Simulation summary

formula	symmetry	system	functional	remark	result
Nb2CSb	P63/mmc, no. 194	lattice parameters set to Nb2CAs values	DFT-r2SCAN	without LO-TO splitting	highest phonon wavenumber at q = 0 (without LO–TO splitting) 665 cm^-1
Heusler MnRu2Si	-	(001)-plane biaxial strain: +3%	RPBE	-	density of states within about 0.2 eV of the Fermi energy 0.580 states/eV per atom; ⟨v_F⟩ 2.933 10⁵ m/s; electron spin polarization in an energy window around E_F 94.58 %; maximum atom-resolved spin moment 2.857 μB
hexagonal potassium antimonide	-	(0001)-plane biaxial strain: +2%	SevenNet-l3i5 (machine-learned potential)	without LO-TO splitting	highest phonon wavenumber at q = 0 (without LO–TO splitting) 116 cm^-1
hcp titanium	-	uniaxial strain ∥ [11-20]: +3%	DFT-r2SCAN	-	density of states within about 0.2 eV of the Fermi energy 0.933 states/eV per atom; ⟨v_F⟩ 3.139 10⁵ m/s
In5ScN6	Cm, no. 8	-	mBJ	-	average electron effective mass 0.20 m_0
PdAuSn2	P-3m1, no. 164	uniaxial strain ∥ [0001]: +1%	LAK	-	V/N 23.0 Å3/atom
BaPbTiSnO6	F-43m, no. 216	uniaxial strain ∥ [001]: +1.2%	DFT (LDA)	-	strain energy 1.314 meV per atom; uniaxial normal stress (compression negative) 2.945 GPa
LiSbS2	C2/c	-	r²SCAN+D3(BJ)	doubtful: it includes the strain energy of another functional's geometry	total-energy difference E − E_P3m1 -141.2 meV per atom